Q: What does r²SCAN give for PtCoV6 (Pm-3, No. 200)?
A: The unscreened plasma frequency is 3.21 eV, the root-mean-square Fermi velocity is 2.50 ×10⁵ m/s, the product of resistivity and mean free path is 13.9 ×10⁻¹⁶ Ω m² and the transport spin polarization P_t is -32 %.

Q: What does r²SCAN give for MgZnSi (F-43m)?
A: The unscreened plasma frequency is 1.67 eV, the root-mean-square Fermi velocity is 4.78 ×10⁵ m/s and the product of resistivity and mean free path is 86.2 ×10⁻¹⁶ Ω m².

Task: estimate the r²SCAN result for PdZr2C (Cmcm, No. 63).
Answer: unscreened plasma frequency 2.79 eV, root-mean-square Fermi velocity 2.94 ×10⁵ m/s, product of resistivity and mean free path 21.3 ×10⁻¹⁶ Ω m², lowest plasma frequency ω_p 2.01 eV, plasma frequency along the direction where it is highest 3.79 eV and figure of merit ρλ along the optimal transport axis 13.0 ×10⁻¹⁶ Ω m²

Q: What does r²SCAN give for Pd2Mg9Y3 (Immm, No. 71)?
A: The unscreened plasma frequency is 3.39 eV, the root-mean-square Fermi velocity is 3.68 ×10⁵ m/s, the product of resistivity and mean free path is 17.7 ×10⁻¹⁶ Ω m², the lowest plasma frequency ω_p is 3.26 eV, the plasma frequency along the direction where it is highest is 3.60 eV and the figure of merit ρλ along the optimal transport axis is 14.6 ×10⁻¹⁶ Ω m².

Q: What does r²SCAN give for LaY5Cu4 (P4/mmm)?
A: The unscreened plasma frequency is 3.95 eV, the root-mean-square Fermi velocity is 4.30 ×10⁵ m/s, the product of resistivity and mean free path is 14.5 ×10⁻¹⁶ Ω m², the lowest plasma frequency ω_p is 2.65 eV, the plasma frequency along the direction where it is highest is 4.46 eV and the figure of merit ρλ along the optimal transport axis is 11.2 ×10⁻¹⁶ Ω m².

Task: estimate the r²SCAN result for Co4Ni8Pt (C2/m).
Answer: unscreened plasma frequency 5.24 eV, root-mean-square Fermi velocity 3.47 ×10⁵ m/s, product of resistivity and mean free path 9.77 ×10⁻¹⁶ Ω m², lowest plasma frequency ω_p 5.02 eV, plasma frequency along the direction where it is highest 5.51 eV and figure of merit ρλ along the optimal transport axis 9.06 ×10⁻¹⁶ Ω m²

Q: What does r²SCAN give for InAg2Sr (Pnma, No. 62)?
A: The unscreened plasma frequency is 2.89 eV, the root-mean-square Fermi velocity is 4.84 ×10⁵ m/s, the product of resistivity and mean free path is 31.5 ×10⁻¹⁶ Ω m², the lowest plasma frequency ω_p is 2.08 eV, the plasma frequency along the direction where it is highest is 3.54 eV and the figure of merit ρλ along the optimal transport axis is 22.7 ×10⁻¹⁶ Ω m².

Task: estimate the r²SCAN result for PdRh2Sr6 (P-31m, No. 162).
Answer: unscreened plasma frequency 2.61 eV, root-mean-square Fermi velocity 4.71 ×10⁵ m/s, product of resistivity and mean free path 34.5 ×10⁻¹⁶ Ω m², lowest plasma frequency ω_p 2.29 eV, plasma frequency along the direction where it is highest 3.16 eV and figure of merit ρλ along the optimal transport axis 24.8 ×10⁻¹⁶ Ω m²